formula; space group; system; method; remark; result
monoclinic ZnCd4Se2S2Te; C2; -; SevenNet-0 (machine-learned potential); -; K0 46 GPa
trigonal Ta4Ba5O15; P-3m1; Re atom occupying a Ta lattice site (3-fold site), 1 out of 4; GGA-PBEsol; -; net μ_spin per cell 1.918 Bohr magnetons
monoclinic ordered Sn0.2Ge0.8; C2/m; neutral vacancy on the Ge sublattice (site 4 of 4), supercell size: 30 atoms, chemical potential limit: Sn-rich; GGA-PBEsol; doubtful: it relaxed to a cell whose proportions differ from the given one's by over 8%; formation enthalpy 2.23 eV
β-strontium orthosilicate; P2_1/c; Nb atom occupying a Si lattice site, 1 out of 4; AM05; -; "calculated largest energy gap near the Fermi level 2.950 eV; calculated energy gap between occupied and unoccupied states 0.570 eV"
V2SiO5; I41/amd; Ge substituting for Si, 1 in 4; HISS; -; "calculated largest energy gap near the Fermi level 3.712 eV; calculated energy gap between occupied and unoccupied states 3.712 eV; net μ_spin per cell 16 Bohr magnetons; largest local magnetic moment (spin contribution) 1.673 Bohr magnetons"
PdGeBi; C2/m; -; TM; doubtful: it includes the strain energy of another functional's geometry; formation energy from the elements -0.20 eV per atom
monoclinic InAl2GaCo3; C2/m; -; GGA-PBEsol; -; "density of states within about 0.4 eV of the Fermi energy 0.571 states/eV per atom; degree of spin polarisation around EF 1.20 %; largest local magnetic moment (spin contribution) 0.296 Bohr magnetons"
tetragonal Bi2ZnPd9; P4/mmm; -; r2SCAN-L; -; density of states within about 0.4 eV of the Fermi energy 0.497 states/eV per atom
(010)-oriented monoclinic SrCF surface; C2/m; 10.2 Å thick film; r2SCAN+rVV10; -; EA 1.08 eV
(110)-oriented tetragonal Pd5Sc4Y surface; P4/mmm; 9.4 Å thick film; PET-OMAD-S (machine-learned potential); -; surface energy per unit area 1.14 J/m2
PtVSe3Te; -; I atom occupying a Se lattice site (site 3 of 3) in a sheet, dopant: I, 16.7%; N12-SX; -; "net μ_spin per cell 1.221 Bohr magnetons; largest local magnetic moment (spin contribution) 1.175 Bohr magnetons"
orthorhombic Ag2Pd5Ta; Fmmm; -; r²SCAN; -; "a-axis lattice constant 5.643 Å; lattice constant b 5.644 Å; lattice parameter c 15.73 Å; crystallographic density Dx 12.31 g/cm3; mean distance to the closest neighbouring atom 2.752 Å; mean nearest-neighbour (NN) distance of tantalum for a coordination number of 12 2.759 Å"